Calculated properties

When the etch step (*Si)2(*SiCl)SiCl + HCl(g) → (*Si)(*SiCl)SiCl2 + *SiH (HCl breaking the Si-Si back bond; biaxially strained by -2%) on Si(100)-2×1 with the dangling bond of every dimer atom saturated by one Cl (in-plane cell area of 1.14 nm²) is calculated with rev-vdW-DF2//r2SCAN+rVV10 (remark: r2SCAN+rVV10 missed its lab check on barriers; a higher saddle may lie on the way; a lower path may exist), the E$_{a}$ (from the adsorbed state) is 1.67 eV, the barrier height relative to the separated reactants is 1.52 eV, the E$_{a}$,rev is 1.25 eV and the overall activation barrier ΔE‡ (largest uphill difference between any state and a subsequent one) is 1.67 eV.

When the reaction HfCl4 → HfCl3* + Cl* (opening one of the surface's Si-O bonds) on a-SiO$_{2}$ surface covered with fluorine at 4.1 atoms/nm² (supercell area of 1.45 nm²) is calculated with HSE06-D3(BJ)//r2SCAN+rVV10 (remark: r2SCAN+rVV10 missed its lab check on barriers; one patch of a glass that a learned potential made; the slab has a lower form), the activation barrier relative to the adsorbed state is 1.22 eV and the TS energy relative to separated reactants is 0.47 eV.

When the etch step (*Ge)2(*GeF)SiF + HF(g) → (*Ge)2SiF2 + *GeHF (HF breaking the Si-Ge dimer bond) on Si$_{0.5}$Ge$_{0.5}$(100)-(2×1) with one F per dimer atom (site with one Si atom initially bonded to one F (1.59 Å) and three Ge (2.38, 2.39, 2.46 Å), 1.22 nm² surface cell) is calculated with r2SCAN+rVV10 (remark: this method missed its lab check on barriers; one random arrangement of the alloy), the E$_{a}$ from the adsorbed state is 1.33 eV, the TS energy relative to separated reactants is 0.86 eV and the reverse reaction barrier is 2.60 eV.

When the reaction C5H13O2Si* + H2O → C5H14O3Si + H* at a full inhibitor layer of trimethoxy(propyl)silane (bound by Si(nPr)(OMe)3 → SiC5H13O2* + CH2O* + ½ H2; 2.0 per nm²) on clean W(110) surface (supercell area of 1.48 nm²) is calculated with optB88-vdW//r2SCAN+rVV10 (remark: r2SCAN+rVV10 missed its lab check on layers' densities and losses; a lower path may exist; other bonds change too; the reference surface relaxed to a lower form), the activation barrier relative to the adsorbed state is 1.21 eV and the TS energy relative to separated reactants is 0.89 eV.